## CuGe2 (Fm-3m)
r²SCAN results
shear modulus: 5 GPa
Young's modulus: 15 GPa

## Co2NiPt3 (C2/m), (110)-oriented surface, slab: large
r²SCAN results
adsorption energy of O by r2SCAN: -0.34 eV

## MnF2 (P-3m1)
r²SCAN+rVV10 results
calculated band gap: 2.23 eV
experimental value: MnF2 (rutile, P42/mnm): band gap 9.0 eV

## BaRu2As2 (Fddd)
r²SCAN results
volume: 21.4 Å³ per atom

## RbBaTa2Nb3O9 (P4mm)
r²SCAN results
shear modulus: 121 GPa
Young's modulus: 303 GPa

## CsNb3O6 (P-62m)
r²SCAN results
bulk modulus: 81 GPa

## Ti4Au5C3 (P63/mmc)
r²SCAN results
volume: 14.0 Å³ per atom

## NaSn30MoSe32 (Cm)
r²SCAN+rVV10 results
shear modulus: 18 GPa
Young's modulus: 45 GPa

## BaSc2ZrS6 (C2/m)
r²SCAN+rVV10 results
density: 3.20 g/cm³
energy above competing phases: 4 meV/atom
cohesive energy: 5.69 eV/atom

## Mo2SbS2 (P21/m)
r²SCAN results
shear modulus: 53 GPa
Young's modulus: 133 GPa

## NiTa3S6 (P6322), (0001)-oriented surface
r²SCAN results
work function: 4.82 eV

## Gd13Sc3O24 (R-3)
r²SCAN results
density: 7.10 g/cm³
energy above competing phases: 35 meV/atom
cohesive energy: 7.03 eV/atom

## La3Sc5O12 (Ia-3d)
HSE06 results
calculated least direct gap: 5.23 eV
calculated band gap with spin-orbit coupling: 5.22 eV
density: 4.88 g/cm³
energy above competing phases: 70 meV/atom

## Ca2BiI (P-6m2)
r²SCAN+rVV10 results
net moment: 0.00 μB per atom

## CaGe3 (R-3m)
r²SCAN+rVV10 results
density: 4.63 g/cm³
energy above competing phases: 29 meV/atom
cohesive energy: 4.00 eV/atom
states at Fermi level: 0.09 per eV per atom

## Th3Pd3Sb4 (I-43d)
HSE06 results
calculated least direct gap: 1.39 eV
calculated band gap with spin-orbit coupling: 1.05 eV

## Ca3Nb4O12Cl2 (C2/c)
HSE06 results
calculated band gap: 4.84 eV

## KSc3In2Se2S4 (C2/m)
HSE06 results
calculated least direct gap: 1.51 eV
calculated band gap with spin-orbit coupling: 1.46 eV

## Li2Mg30Zn8O39 (Cmmm)
r²SCAN results
density: 4.19 g/cm³
energy above competing phases: 39 meV/atom
cohesive energy: 4.87 eV/atom

## hexagonal MnAs, (10-11)-oriented surface
r²SCAN results
work function: 4.11 eV

## Dy3ThRu3 (R3m)
r²SCAN results
remark: 4f moments left out
net moment: 0.00 μB per atom

## Hf2V3Si (P63/mmc), (20-21) surface
r²SCAN results
surface energy: 2.16 J/m²

## BaSr3Te2Se2 (P4/nmm), (001)-oriented surface
r²SCAN results
ionization potential: 3.80 eV

## Zn4(NH2)(OH)2F5 (Pm), (100)-oriented surface
r²SCAN results
surface energy: 0.41 J/m²